{"compound": "an O vacancy near the interface of SiO2 on Si0.75Ge0.25(110) strained to Si", "system": "5.1 Å into the amorphous SiO2 from interface 1, at a site bonded to 2 Si", "method": "hybrid DFT (HSE06)", "remark": "one site in one model; one charge is only metastable; the carrier is trapped on other atoms nearby; its rebonding leaves an atom further out short of a bond; the defect moves or rebonds away from this site; this method missed its lab check", "ε(+1/0) − E_VBM, Si0.75Ge0.25 [eV]": -1.24, "thermodynamic transition level (+1/0), energy below the conduction band edge of Si0.75Ge0.25 [eV]": 2.13, "(+1/0) charge transition level above the VBM of amorphous SiO2 [eV]": 2.58, "separation between the amorphous SiO2 conduction-band edge and the +1/0 trap level, EC − Et [eV]": 4.89}
{"compound": "a regular Hf atom (as a self-trapping site) near the interface of HfO2/SiO2 on Si0.75Ge0.25(001) strained to Si", "system": "0.7 Å into the amorphous SiO2 from interface 2, the first interface of SiO2 with HfO2, at a site bonded to 5 O", "method": "DFT (r2SCAN)", "remark": "one site in one model; one charge is only metastable; the same calculation in HSE06 missed its lab check", "ε(0/-1) − E_VBM, Si0.75Ge0.25 [eV]": 1.12}
{"compound": "a Ge vacancy near the interface of pseudomorphic Si on Si0.75Ge0.25(001)", "system": "7.5 Å into the Si0.75Ge0.25 from interface 1, at a site bonded to 2 Ge + 2 Si", "method": "hybrid DFT (HSE06)", "remark": "one site in one model; a nearby site is lower; a lower state of another sort isn't counted; includes a wider rearrangement of the stack; this method missed its lab check", "ε(-1/-2) − E_VBM, Si0.75Ge0.25 [eV]": 0.76, "thermodynamic transition level (-1/-2), energy below the conduction band edge of Si0.75Ge0.25 [eV]": 0.25, "thermodynamic charge-state transition energy (-1/-2) from the top of the silicon valence band [eV]": 0.92, "E_CBM(Si) − ε(-1/-2) [eV]": 0.06}